[r2SCAN meta-GGA] amorphous InGaZnO4, Ga atom (bonded to 4 O; 3.98 Å from the defect) at an O vacancy (charge 0; the missing O was bonded to 3 In and 1 Ga; nearest metals Ga at 1.8 Å, In at 2.0 Å, In at 2.3 Å, In at 2.6 Å and Ga at 3.6 Å) (remark: such values missed their lab check; a learned potential made the glass; it may ionize in a larger cell): quadrupole interaction constant C_Q of the ⁷¹Ga nucleus = 15.1 MHz, EFG asymmetry parameter η = 0.89